{"compound": "BaPd2P", "space_group": "I4_1/amd, no. 141", "system": "Ag on the Pd site (Ag_Pd), 1 of 16 replaced", "method": "MACE-MPA-0 (machine-learned potential)", "substitutional energy [eV]": 0.8}
{"compound": "InBr2 (indium dibromide)", "space_group": "Pnna, no. 52", "system": "Ga on the In site (Ga_In) (4-fold site), 1 of 16 replaced", "method": "r²SCAN", "substitutional energy [eV]": 0.0}
{"compound": "CeCoSi2", "space_group": "Cmcm", "system": "Ge substituting for Si (3-fold site), 1 in 16", "method": "PBEsol", "substitutional energy [eV]": 0.1}
{"compound": "Ti2C (dititanium carbide)", "space_group": "R-3m, no. 166", "system": "N on the C site (N_C), 1 of 12 replaced", "method": "PET-MAD-S 1.6 (machine-learned potential)", "substitutional energy [eV]": -2.1}
{"compound": "La3AuGa3Ge2", "space_group": "P31m, no. 157", "system": "Zn on the Au site (Zn_Au), 1 of 6 replaced", "method": "PET-OMAD-S (machine-learned potential)", "substitutional energy [eV]": 0.8}
{"compound": "Ba5Ag2Sn", "space_group": "Fmmm, no. 69", "system": "Pb on the Ag site (Pb_Ag), 1 of 8 replaced", "method": "r2SCAN+SOC", "remark": "doubtful: it includes the strain energy of another functional's geometry", "substitutional energy [eV]": -1.4}
{"compound": "TiAlN", "space_group": "I-4m2, no. 119", "system": "Cr on the Ti site (Cr_Ti), 1 of 10 replaced", "method": "SevenNet-0 (machine-learned potential)", "substitutional energy [eV]": 1.1}
{"compound": "AlB2 (aluminum diboride)", "space_group": "P6/mmm, no. 191", "system": "Ge on the Al site (Ge_Al), 1 of 8 replaced", "method": "OFR2", "substitutional energy [eV]": 2.3}
{"compound": "La2BiO2", "space_group": "I4/mmm, no. 139", "system": "Ta on the Bi site (Ta_Bi), 1 of 5 replaced", "method": "r2SCAN+SOC", "substitutional energy [eV]": 5.6}
{"compound": "ReO3-type aluminum fluoride", "system": "Ga on the Al site (Ga_Al), 1 of 16 replaced", "method": "r²SCAN", "substitutional energy [eV]": 4.1}
{"compound": "CuAlSeTe", "space_group": "Cc, no. 9", "system": "P on the Te site (P_Te), 1 of 10 replaced", "method": "rVV10", "remark": "doubtful: it includes the strain energy of another functional's geometry", "substitutional energy [eV]": 0.3}
{"compound": "AgInSe2O8", "space_group": "C2/m, no. 12", "system": "F on the O site (F_O) (site 2 of 3), 1 of 32 replaced", "method": "r²SCAN", "substitutional energy [eV]": -0.5}
{"compound": "Hg4S2SeTe", "space_group": "Pmm2", "system": "I substituting for Se, 1 in 4", "method": "vdW-DF-cx", "remark": "doubtful: it includes the strain energy of another functional's geometry", "substitutional energy [eV]": 0.1}
{"compound": "In2Al6As3Sb5", "space_group": "R3m, no. 160", "system": "Ge on the Sb site (Ge_Sb) (site 5 of 5), 1 of 15 replaced", "method": "PET-MAD-S 1.6 (machine-learned potential)", "substitutional energy [eV]": 0.9}
{"compound": "Rh2CuAl8", "space_group": "C2/m", "system": "Si substituting for Al (13-fold site), 1 in 24", "method": "optB88-vdW", "remark": "doubtful: it includes the strain energy of another functional's geometry", "substitutional energy [eV]": 0.5}
{"compound": "BeCdSi2As4", "space_group": "I-4, no. 82", "system": "Al on the Cd site (Al_Cd), 1 of 4 replaced", "method": "HSE06", "remark": "doubtful: it includes the strain energy of another functional's geometry", "substitutional energy [eV]": 0.3}
{"compound": "Pt2Al3", "space_group": "P-3m1", "system": "V substituting for Pt, 1 in 18", "method": "PBEsol", "substitutional energy [eV]": 3.7}
{"compound": "Mg2SiO4 (magnesium orthosilicate)", "space_group": "Cmc2_1, no. 36", "system": "Re on the Mg site (Re_Mg) (4-fold site), 1 of 12 replaced", "method": "r²SCAN", "remark": "doubtful", "substitutional energy [eV]": 8.6}
{"compound": "Nb3WSi2C6", "space_group": "P3m1, no. 156", "system": "Sn on the Si site (Sn_Si) (site 1 of 2), 1 of 6 replaced", "method": "r2SCAN+SOC", "substitutional energy [eV]": 1.2}
{"compound": "ScZr9In2", "space_group": "P4/mmm", "system": "Mg substituting for In, 1 in 8", "method": "PET-OMat-S (machine-learned potential)", "substitutional energy [eV]": 1.0}
{"compound": "Cd3SeTe2", "space_group": "Cc, no. 9", "system": "P on the Se site (P_Se), 1 of 6 replaced", "method": "LDA", "remark": "doubtful: it includes the strain energy of another functional's geometry", "substitutional energy [eV]": 1.8}
{"compound": "Sc9ZrIn2", "space_group": "P4/mmm", "system": "Y substituting for Sc (site 1 of 4), 1 in 18", "method": "SevenNet-l3i5 (machine-learned potential)", "substitutional energy [eV]": 0.3}
{"compound": "LuCuIn", "space_group": "P31m, no. 157", "system": "Zr on the Lu site (Zr_Lu), 1 of 9 replaced", "method": "MACE-MPA-0 (machine-learned potential)", "remark": "doubtful: it relaxed to a cell whose proportions differ from the given one's by over 8%", "substitutional energy [eV]": 0.6}
{"compound": "NbW7", "space_group": "P4/mmm, no. 123", "system": "Hf on the Nb site (Hf_Nb), 1 of 4 replaced", "method": "SevenNet-l3i5 (machine-learned potential)", "substitutional energy [eV]": 0.1}